crystal & space group & theory & remark & highest zone-center phonon [cm-1] \\
\hline
CuN3 & Cmcm & DFT-r2SCAN & without LO-TO splitting & 2198 \\